{"formula": "monoclinic Ga₂O₃", "case": "V_Ga center, charge +2, spin 3/2, on the Ga site with 4 O at a mean 1.84 Å, about C1 symmetry, nucleus: Ga with 4 O at 1.83 to 1.87 Å, 6.17 Å from the atom with the most spin, mean of 2 alike", "xc": "r2SCAN on HSE06 geometries", "remark": "a lower, rearranged state exists; the state is in doubt; the ground state is unsure; the isotropic part lacks core polarization; in a test radical the isotropic part was over 25% off the all-electron value", "isotropic hyperfine parameter a(⁶⁹Ga) [MHz]": -16.9, "axial hyperfine coupling constant b of ⁶⁹Ga (with A∥ = a + 2b) [MHz]": 0.41}
{"formula": "amorphous In-Ga-Zn oxide (In:Ga:Zn = 2:1:1)", "case": "O atom (bonded to 2 Ga and 2 Zn; 2.82 Å from the defect) at an O vacancy (charge +2; the missing O was bonded to 1 In and 2 Ga; nearest metals In at 2.0 Å, Ga at 2.6 Å, Ga at 2.7 Å, Zn at 3.1 Å and Zn at 3.3 Å)", "xc": "r2SCAN", "remark": "not checked against measurements; a learned potential made the glass; without the cell's charged background, about 0.2 eV higher per unit of positive charge; with the core hole its sign may differ", "ΔE_B(O 1s, initial state) with respect to the pristine-film O average [eV]": 0.75, "O 1s BE shift (initial state only, same atom, defective minus pristine) [eV]": 0.27}
{"formula": "second intermediate along the pathway by which NH₃ breaks the Si–O bond of SiF₃-OSiH₃ (a cluster representing SiO₂) in water", "case": "3 further explicit waters, etchant at 1 mol/L, associative path; at this point: adduct", "xc": "B3LYP-D4/C-PCM", "silicon–oxygen separation along the bond to the leaving group [Å]": 1.720, "Si-N bond length (entering group) [Å]": 1.946, "angle between the newly bound group and the leaving group at the reaction center [degrees]": 177}
{"formula": "β-Si₃N₄(0001) with 6.0 NH₂/nm² and 6.0 NH/nm²", "case": "band of the N-H stretch of weakly hydrogen-bonded NH bonded to two Si (one mode per cell) at the reacting site after the step N-H* + SiH2I2 → N-SiH2I* + HI, lateral cell size 1.5 nm²", "xc": "PBEsol", "remark": "not checked against measurements; the product may have lower forms; rough, from few k-points", "I_IR per cell (in-plane, x + y) [km/mol]": 82}
{"formula": "a-HfO₂ (6.7 OH/nm²)", "case": "reaction O-H* + HfCp(NMe2)3 → O-Hf(C5H5)(NMe2)2* + HNMe2 (HfCp(NMe2)3 = (cyclopentadienyl)tris(dimethylamido)hafnium) at a full inhibitor layer of 2,2,6,6-tetramethyl-3,5-heptanedione (enol) (bound by Hthd + OH* → C11H19O2* + H2O; 1.7 per nm²), less one molecule per cell,, A = 1.19 nm², P = 10 Pa", "xc": "transition-state theory on optB88-vdW//r2SCAN+rVV10", "remark": "not checked against measurements; one patch of a glass that a learned potential made; with estimated vibrations", "Arrhenius activation energy for reaction from the adsorbed state (250 °C) [eV]": 0.28, "log k (base 10, k in s⁻¹) for the surface reaction from the adsorbed state at 250 °C": 8.3, "log10(k_rev/s⁻¹) at 250 °C": 10.3, "log10 of the reactive sticking probability at 250 °C": 0.0}
{"formula": "Si0.5Ge0.5(100)-(2×1), with one H on each dimer atom, then modified (H replaced by F: 4.9 per nm²)", "case": "recoil ejection of SiF3 from the surface, 4.057 eV center-of-mass recoil of SiF₃ along the outward normal, with its Si atom 0.89 Å below the highest atom and 1 Si-Ge bond to the substrate, cell area 1.22 nm², T = 0 K, one trajectory", "xc": "r2SCAN molecular dynamics", "restoring force on the SiF₃ group at t = 17.8 fs [eV/Å]": 1.80, "restoring force on the SiF₃ group at t = 37.3 fs [eV/Å]": 2.01, "restoring force on the SiF₃ group at t = 59.8 fs [eV/Å]": 1.72, "restoring force on the SiF₃ group at t = 91.3 fs [eV/Å]": 1.03, "restoring force on the SiF₃ group at t = 133.3 fs [eV/Å]": 0.54}
{"formula": "atomic O adsorbed on hydroxylated α-Al2O3(1-102), with 4.1 terminal OH and 4.1 bridging OH per nm²", "case": "areal density of adsorbates: 0.82 nm⁻²", "xc": "rev-vdW-DF2//r2SCAN+rVV10", "remark": "not checked against measurements; a bond of the surface opens", "E_slab+ads − E_slab − E_ads,free [eV]": -2.85, "adsorption energy with respect to 1/2 O₂(g) [eV]": 0.23}
{"formula": "Si(NH₂)₃ + F⁺ + 2e⁻ channel in the electron ionization of gas-phase SiF(NH₂)₃", "xc": "ωB97M-V//ωB97X-D3(BJ)", "remark": "not checked against measurements", "0 K thermochemical threshold energy [eV]": 24.52}
{"formula": "isolated Ne⁰–Sn⁰ atom pair", "case": "ΔE = E_pair − ΣE_atom, lowest electronic state identified", "xc": "scalar-relativistic Hartree-Fock", "remark": "not checked against measurements", "interaction energy ΔE_int at 0.2 Å [eV]": 9135.8, "interaction energy ΔE_int at 0.25 Å [eV]": 5621.2, "interaction energy ΔE_int at 0.3 Å [eV]": 3704.3, "interaction energy ΔE_int at 0.35 Å [eV]": 2586.1, "interaction energy ΔE_int at 0.4 Å [eV]": 1861.9, "interaction energy ΔE_int at 0.45 Å [eV]": 1351.4}
{"formula": "clean TiN (100) facet", "case": "reaction [C4H9S]* + Mo(MeCp)(CO)2(NO) → [C4H9S]Mo(MeCp)(CO)(NO)* + CO (Mo(MeCp)(CO)2(NO) = dicarbonyl(methylcyclopentadienyl)(nitrosyl)molybdenum) at a full inhibitor layer of butanethiol (bound by BuSH → C4H9S* + ½ H2; 5.6 per nm²), A = 1.78 nm², P = 10 Pa", "xc": "transition-state theory on rev-vdW-DF2//r2SCAN+rVV10", "remark": "not checked against measurements; from a constrained structure, not a true saddle; the reference layer relaxed to a lower form; with estimated vibrations", "log10 of the reactive sticking probability at 250 °C": -49.0}
{"formula": "isolated Nb⁰–In⁰ atom pair", "case": "ΔE = E_pair − ΣE_atom, lowest electronic state identified", "xc": "scalar-relativistic LDA", "remark": "not checked against measurements", "interaction energy ΔE_int at 0.35 Å [eV]": 8025.6, "interaction energy ΔE_int at 0.4 Å [eV]": 5513.5, "interaction energy ΔE_int at 0.45 Å [eV]": 3918.7, "interaction energy ΔE_int at 0.5 Å [eV]": 2887.6, "interaction energy ΔE_int at 0.6 Å [eV]": 1662.4, "interaction energy ΔE_int at 0.7 Å [eV]": 979.6}
{"formula": "adsorbate-free W (110) facet", "case": "surface W atom (bonded to 10 W, and to 2 O of the adsorbate; 0.1 Å above the adsorbate-free surface's top heavy atom; one of 2 alike) beside reacted O3 (split into 3 × O (on W)), adsorbed at an areal density of 0.88/nm²", "xc": "r2SCAN+rVV10", "remark": "other products may be lower", "shortest W–W bond length [Å]": 2.68, "W-W bond length (max) [Å]": 3.20, "shortest W–O bond length to the adsorbate [Å]": 2.07, "d_max(W–O) to the adsorbate [Å]": 2.09}
{"formula": "MoCp adsorbed on Mo(110)", "xc": "RPBE//rev-vdW-DF2", "remark": "the same calculation in rev-vdW-DF2 missed its lab check", "formation energy E_f with respect to solid molybdenum and gaseous CH₄ and H₂ [eV]": 6.44}
{"formula": "Nb/N co-substituted polar orthorhombic HfO₂, Nb at 12.5% of the cation sublattice and N at 6.25% of the anion sublattice", "case": "zero stress, single Hf₂₈Nb₄O₆₀N₄ SQS cell, homogeneous polarization switching with polar and spacer layers interchanged", "xc": "r2SCAN", "remark": "the same calculation in r2SCAN+rVV10 missed its lab check; real films switch at far lower fields", "intrinsic E_c from the steepest slope of the path (forward) [MV/cm]": 17.4, "ideal coercive field from the steepest point of the switching energy profile, backward [MV/cm]": 16.3}
{"formula": "the Co-rich antiphase boundary on (1 1 1) with displacement vector 1/2[1 0 0] in fluorite CoSi2", "xc": "r2SCAN + Landauer transport", "remark": "this method missed its lab check on pure metals' clean boundaries", "area-normalized resistance [fΩ m²]": 1.48, "average probability of electron reflection [%]": 55.1, "area-normalised Landauer conductance, G/A [×10¹⁵ S/m²]": 0.3715}
{"formula": "CHCCHCHCHC adsorbed on the Ir(111) surface", "xc": "rev-vdW-DF2", "smallest bond length between C of the adsorbate and Ir of the surface [Å]": 1.99, "longest intra-adsorbate C-C bond length [Å]": 1.48}
{"formula": "a free-standing (101) film of 5 cation layers cut from tetragonal (P42/nmc) Hf0.5Zr0.5O2", "case": "indexed on a 3.6 × 3.6 × 5.2 Å cell, Hf and Zr in alternate planes, with 3 H2O taken up on each face per 45 Å² cell", "xc": "PBEsol on r2SCAN+rVV10 geometries", "remark": "not checked against measurements", "E_rel of the parent crystal (reference: bulk monoclinic P21/c) [meV per cation]": 106.6}
{"formula": "H-terminated Si(001)-(2×1) with one subsurface P atom directly below the reaction site", "case": "reaction H* + H* → H2(g) (recombinative desorption) at the two atoms of one dimer (Si-H and Si-H), 2.36 nm² slab cell", "xc": "RPBE//r2SCAN+rVV10", "remark": "not checked against measurements", "reaction energy with products at infinite separation [eV]": 0.92, "ΔE_r to the adsorbed product state, prior to desorption [eV]": 0.96, "energy of desorption of the gaseous product [eV]": -0.04}
{"formula": "bare Co(0001) vs. a-TiO₂ (4.1 OH/nm²)", "case": "initial uptake of TiCl4 with no inhibitor, 10 Pa precursor partial pressure", "xc": "transition-state theory on optB88-vdW//r2SCAN+rVV10 (no better than guessing on published processes)", "remark": "r2SCAN+rVV10 missed its lab check on sticking probabilities; first steps on ideal surfaces, not a film's selectivity; one patch of a glass that a learned potential made; this approach missed its lab check on selectivity; uptake on Co(0001) may be too high; uptake on TiO2 may be too high", "lg of the substrate-to-substrate uptake rate ratio, Co(0001) divided by TiO₂, T = 150 °C": 0.0, "lg of the substrate-to-substrate uptake rate ratio, Co(0001) divided by TiO₂, T = 250 °C": 0.0, "lg of the substrate-to-substrate uptake rate ratio, Co(0001) divided by TiO₂, T = 350 °C": 0.0}
{"formula": "gas-phase reaction Si(OCH3)3(CH2CH2CH3) + cyclo[OSiH2OSiH2] → Si(OCH3)2(CH2CH2CH3)(OSiH2OSiH2OCH3)", "case": "second reactant: a molecular model of a siloxane ring of two Si; surface modeled: silica", "xc": "ωB97X-D3(BJ)", "interatomic distance of the former Si–O bond in the product [Å]": 3.49, "Mayer bond order (MBO) of the cleaved Si–O bond in the product": 0.00, "length of the new silicon–oxygen bond in the reaction product [Å]": 1.64, "Hirshfeld charge on the less positive Si at the reaction site in the product [e]": 0.46, "Hirshfeld charge on the more positive Si at the reaction site in the product [e]": 0.52}
{"formula": "amorphous 2:2:1 indium-gallium-zinc oxide", "case": "O atom (bonded to 1 In and 2 Ga; 1.61 Å from the defect) at interstitial H (charge +1; as a hydroxyl; nearest metals Ga at 2.3 Å, Ga at 2.5 Å, Ga at 2.6 Å, In at 2.7 Å and In at 3.5 Å)", "xc": "LAK on r2SCAN geometries", "remark": "such values missed their lab check; a learned potential made the glass; includes a lasting rearrangement of the glass; the sign means little, as η is near 1", "¹⁷O quadrupole coupling C_Q (eQV_zz/h) [MHz]": 2.92}
{"formula": "CHNH* → HCN* + H* on the Si-terminated Mo₃Si(110) surface", "xc": "optB88-vdW//rev-vdW-DF2", "remark": "not checked against measurements", "ΔE_r (each adsorbed species calculated separately) [eV]": 0.38}
{"formula": "the gas-phase ion-pair formation e⁻ + MoClBr4 → MoClBr3⁺ + Br⁻ + e⁻", "xc": "PBE0-D3(BJ)//ωB97X-D3(BJ)", "remark": "not checked against measurements", "0 K thermochemical threshold energy [eV]": 6.49}
{"formula": "the gas-phase ion-pair formation e⁻ + CuCl(C2Me2) → CuCl⁻ + MeC≡CMe⁺ + e⁻", "case": "C2Me2: 2-butyne", "xc": "r2SCAN-D4//ωB97X-D3(BJ)", "remark": "not checked against measurements", "0 K thermochemical threshold energy [eV]": 9.56}
{"formula": "Sc-substituted GaN in the layered hexagonal phase, kept flat, with Sc at 41.7% cation-site occupancy", "case": "+3% biaxial strain relative to the wurtzite phase's (0001) plane, one Ga₂₈Sc₂₀N₄₈ SQS cell", "xc": "HSE06 on r2SCAN+rVV10 geometries", "remark": "not checked against measurements", "ΔE_v (E_v minus that of the wurtzite film, anion-referenced) [eV]": 0.57, "energy of the lowest unoccupied state measured from the wurtzite film's, with the anions as the common reference [eV]": 0.19}
{"formula": "gaseous MoOS⁻", "case": "quartet, anion of: oxosulfidomolybdenum", "xc": "B2GP-PLYP-D3(BJ)//ωB97X-D3(BJ)", "remark": "the doublet is spin-contaminated, so the true gap may differ much", "electronic energy of the doublet relative to the quartet [eV]": 0.45}
{"formula": "amorphous 4:1:1 indium-gallium-zinc oxide", "case": "In atom (bonded to 5 O; to 6 O without the defect; 2.35 Å from the defect) at an O vacancy (charge 0; the missing O was bonded to 4 In; nearest metals In at 1.7 Å, In at 1.9 Å, In at 2.4 Å, In at 2.7 Å and In at 3.5 Å)", "xc": "r2SCAN", "remark": "such values missed their lab check, which had only other elements; a learned potential made the glass", "indium-115 quadrupolar coupling C_Q [MHz]": -121, "η_Q": 0.74}
{"formula": "NiSi(010) (bare, space group Pnma, shortest axis b)", "case": "reaction [C5H14NSi]* + HfCl4 → Cl* + [C5H14NSi]HfCl3* at a full inhibitor layer of (dimethylamino)trimethylsilane (bound by SiMe3(NMe2) → SiC5H14N* + ½ H2; 0.9 per nm²), lateral cell area: 1.13 nm²", "xc": "rev-vdW-DF2//r2SCAN+rVV10", "remark": "not checked against measurements; the slab has a lower form", "transition-state energy relative to the separated reactants [eV]": 0.89, "E_TS − E_IS, with the adsorbed state as initial state (IS) [eV]": 2.29, "reaction energy before product desorption, relative to the separated reactants [eV]": 0.35}
{"formula": "Si", "case": "F_Si center, atoms exchanged with reservoirs of the pure elements", "xc": "r2SCAN with HSE06 band edges", "remark": "not checked against measurements", "defect formation energy E^f for a mid-gap Fermi level [eV]": -0.17, "q minimizing the formation energy E_f(q) at E_F = E_g/2 above the VBM [e]": 0.00}
{"formula": "gaseous TaF5", "case": "at 10 Pa with 100 Pa N₂ as the bath gas", "xc": "ωB97M(2)//PBE0-D3(BJ)", "remark": "not checked against measurements", "lg of the equilibrium fraction of formula units occurring as monomers at 100 °C": -2.1, "lg of the equilibrium fraction of formula units occurring as monomers at 200 °C": -0.1, "lg of the equilibrium fraction of formula units occurring as monomers at 300 °C": 0.0, "lg of the equilibrium fraction of formula units occurring as monomers at 400 °C": 0.0}
{"formula": "amorphous 5:1:6 indium-gallium-zinc oxide", "case": "O atom (bonded to 1 In, 1 Ga and 2 Zn; 2.86 Å from the defect) at interstitial H (charge +1; as a hydroxyl; nearest metals Zn at 2.5 Å, In at 2.5 Å, Ga at 2.6 Å, Zn at 2.7 Å and Zn at 3.0 Å)", "xc": "r2SCAN", "remark": "not checked against measurements; a learned potential made the glass; includes a lasting rearrangement of the glass; without the cell's charged background, about 0.2 eV higher per unit of positive charge; with the core hole its sign may differ", "ΔE_B(O 1s, initial state) with respect to the pristine-film O average [eV]": 0.16, "O 1s BE shift (initial state only, same atom, defective minus pristine) [eV]": -0.02}
{"formula": "AlAs", "case": "Be_Al center, net charge -1 per defect, number density 1 x 10^20/cm^3, scattering by free charge carriers excluded", "xc": "PBEsol (partly with r2SCAN force constants) + T-matrix and Boltzmann transport", "remark": "the same calculation in r2SCAN missed its lab check on dopants that give free carriers; the defect's scattering is probably a little low", "κ_L at 200 K [W/(m K)]": 89.2, "κ_L at 400 K [W/(m K)]": 41.3, "κ_L at 600 K [W/(m K)]": 25.7}